4H-SiC [P63mc], Mn on Si's site, 4H polytype, charge -2, spin 5/2, on the hexagonal site of Si, about C3v symmetry, nucleus: C with 4 Si at 1.86 to 1.90 Å, 4.78 Å from the atom with the most spin, mean of 9 alike
functional: r²SCAN on HSE06 geometries
remark: in a test radical the isotropic part was over 25% off the all-electron value
carbon-13 contact hyperfine coupling: 2.48 MHz
axial component b of the carbon-13 hyperfine tensor (A∥ = a + 2b): 0.35 MHz